First-principles data

At the r2SCAN meta-GGA level, the V_Ti–S complex in cubic TiN in Fm-3m, no. 225 (S at a site neighboring 2 N) shows a lowest of the three local vibrational mode energies of S (host atoms fixed) of 36 meV, a ħω_2 of S in the frozen host (ω1 ≤ ω2 ≤ ω3) of 42 meV and a ħω_max of the three S modes (fixed host) of 57 meV.